Q: What does HISS+SOC give for monoclinic KZn2I5 in C2?
A: The computed min. direct gap is 4.089 eV and the reciprocal of the direction-averaged inverse hole effective mass is 0.817 mₑ.

Q: What does SCAN0 give for CsHgInF6 in P312?
A: The computed min. direct gap is 6.085 eV.